Calculated properties

r2SCAN+rVV10 predicts that P2H in C2/m has a bulk modulus B$_0$ of 22 GPa.
r2SCAN meta-GGA gives ordered Mg$_{0.5}$Cd$_{0.5}$S in P$\bar{4}$m2 a distance to the convex hull of 17 meV/atom, a cohesive energy of 3.40 eV atom⁻¹ and a mass per unit volume of 3.48 g/cm3.
r2SCAN meta-GGA gives RhCaSbO$_6$ in P$\bar{3}$1c an average spin moment per Rh atom including induced moments of 1.99 μ_B.
r2SCAN+U predicts that Fr2UF7 in C2/c has a m*$_{DOS}$ (electrons) of 27 mₑ, an electron effective density of states (Nc) at 300 K of 3.5e+21 per cm³, an energy of the next same-spin conduction band above the lowest conduction band of 0.22 eV, a m*$_{DOS}$,h of 26 mₑ, an effective DOS N$_v$ (T = 300 K) of 3.3e+21 per cm³ and a splitting between the top valence band and the next same-spin band of 1.64 eV.